monoclinic hafnia, W(Hf), q = +2, defect density 1×10²⁰ cm⁻³, without phonon-carrier scattering by r2SCAN + T-matrix and Boltzmann transport (remark: this method missed its lab check on dopants that give free carriers; the defect's scattering is probably a little low; the change in the bonds probably reaches beyond the atoms calculated; the host's anharmonic force constants fit less well than usual) => average rate of phonon scattering by defects at 1.5 THz 0.90 ns⁻¹, average rate of phonon scattering by defects at 2 THz 3.6 ns⁻¹, average rate of phonon scattering by defects at 3 THz 23 ns⁻¹, average rate of phonon scattering by defects at 4 THz 38 ns⁻¹, average rate of phonon scattering by defects at 6 THz 55 ns⁻¹, average rate of phonon scattering by defects at 8 THz 75 ns⁻¹
Si0.5Ge0.5(100)-(2×1) bearing one H on each dimer atom, following adsorption of 4.9 HF per square nanometre, 1.23 nm² surface cell by r2SCAN+rVV10 (remark: a rebuilt layer, which a real surface needn't reach; one random arrangement of the alloy) => average Bader charge before modification on lifted surface Si bonded to 3 added F 0.52 e, average Bader charge after modification on lifted surface Si bonded to 3 added F 2.54 e, average pre-modification Si–Ge bond distance over the unbroken backbonds of lifted surface Si coordinated to 3 added F 2.424 Å, d_avg of uncleaved silicon–germanium back bonds once the surface is modified (lifted surface Si carrying 3 added F) 2.347 Å
amorphous InGaZnO4 with 6.9 OH per nm², etch step HCl(g) → Cl (on 1 Ga) + H (on 1 O) (HCl splitting its H-Cl bond, starting over Zn and O), 1.16 nm² cell by r2SCAN+rVV10 (remark: not checked against measurements; one patch of a glass that a learned potential made; the surface is metastable, as it has a lower form) => ΔE_rxn (separated reactants → product) -1.16 eV
amorphous In-Ga-Zn oxide (In:Ga:Zn = 2:1:1), In atom (neighbours O at 2.06, 2.13, 2.19, 2.26 and 2.34 Å; nearest metal In at 3.04 Å; 2.49 Å from the defect) at an O vacancy (charge +1; the missing O was bonded to 4 In; nearest metals In at 1.9 Å, In at 2.3 Å, In at 2.5 Å, In at 2.7 Å and In at 3.6 Å) by HSE06 on r2SCAN geometries (remark: not checked against measurements; a learned potential made the glass; this method's Ga and In couplings were 30 to 70% too small in two measured radicals; the isotropic part lacks core polarization; this form is never the stable one in HSE06) => ¹¹⁵In hyperfine tensor average (Axx + Ayy + Azz)/3 172 MHz, principal ¹¹⁵In hyperfine coupling constant of least magnitude 163 MHz, middle eigenvalue of the In-115 hyperfine matrix (ordered by magnitude) 164 MHz, strongest principal hyperfine coupling to the indium-115 nucleus 190 MHz